With rVV10, we obtain for Xe (space group Pm-3n) (remark: without LO-TO splitting) a top zone-centre optical mode of 80 1/cm. With r²SCAN, we obtain for In5Al2As4P3 (space group R3m) (+4.5% shear strain between [1-100] and [0001]) (remark: without LO-TO splitting) a top zone-centre optical mode of 434 1/cm. With GAM, we obtain for Cu2 Ga1 In1 Se4 (space group I-4) (remark: without LO-TO splitting) a top zone-centre optical mode of 203 1/cm. Calculations on Ca1 S4 Sr3 (space group P4/mmm) with GGA-PBEsol (remark: without LO-TO splitting) yield a top zone-centre optical mode of 278 1/cm. With SevenNet-l3i5 (machine-learned potential), we obtain for Au1 Ga3 Ni4 (space group P4/mmm) (remark: without LO-TO splitting) a top zone-centre optical mode of 244 1/cm. Calculations on Ca1 Pt3 Sr1 Zn1 (space group R3m) (pressurized to 10 GPa) with HSE (remark: without LO-TO splitting) yield a top zone-centre optical mode of 263 1/cm. With r²SCAN, we obtain for Cd1 O2 Sr1 (space group R-3m) (remark: without LO-TO splitting) a top zone-centre optical mode of 443 1/cm. Calculations on beta-BeO (ε_biax = +1.5% in the (110) plane) with r²SCAN (remark: without LO-TO splitting) yield a top zone-centre optical mode of 974 1/cm. When unstrained BeO (bromellite, P63mc) is measured, the highest zone-centre phonon is 1097 cm⁻¹ (Raman).